DFT results

| crystal | space group | functional | magnetic moment per atom [μB/atom] |
|---|---|---|---|
| F8 Sn2 Tl1 V1 | P-1 | r2SCAN+U | 0.2 |
| Ca1 Co1 Si2 | R-3m | r²SCAN | 0.2 |